Calculated properties

When ordered Hg$_{0.5}$Cd$_{0.25}$Zn$_{0.25}$O [I$\bar{4}$2m] is calculated with DFT (r2SCAN), the ΔH$_f$ is -0.80 eV per atom.

We ran vdW-DF3-opt1 on Ta2NbMoP4 [P3m1, trigonal] and found that its ΔH$_f$ is -0.91 eV per atom.

When Al$_4$AsB$_2$N$_5$ [P3m1] is calculated with DFT-PBEsol, the ΔH$_f$ is -0.81 eV per atom.

When Be$_3$Cd$_5$S$_8$ [R3m] is calculated with DFT-PBEsol, the ΔH$_f$ is -0.69 eV per atom.

When Ta2W2Ag [I4/mmm] is calculated with DFT-PBEsol, the ΔH$_f$ is 0.22 eV per atom.

When Mg4LaAg [P4/mmm] is calculated with r²SCAN-L, the ΔH$_f$ is -0.10 eV per atom.

We ran hybrid DFT (HSE06) on AgRhRu$_4$ [P$\bar{6}$m2] (remark: doubtful: it includes the strain energy of another functional's geometry) and found that its ΔH$_f$ is 0.19 eV per atom.

When AlH$_5$K$_2$ [P4/mmm] is calculated with BLYP (remark: doubtful: it includes the strain energy of another functional's geometry), the ΔH$_f$ is -0.30 eV per atom.